Calculated properties

trigonal Hg$_2$CdS$_3$ (No. 156) was studied in Stillinger-Weber (force field), where its volume equals 25.0 Å³/atom.

Within PET-OMat-S (machine-learned potential), Rh3CuPd2 (P-62m) is found to have a volume of 14.2 Å³/atom.

Within PET-OMAD-S (machine-learned potential), cubic SnAgNi$_2$ (No. 225) is found to have a volume of 14.0 Å³/atom.

orthorhombic Sn$_2$SiGeO$_8$ (No. 71) was studied in MACE-MPA-0 (machine-learned potential), where its volume equals 10.7 Å³/atom.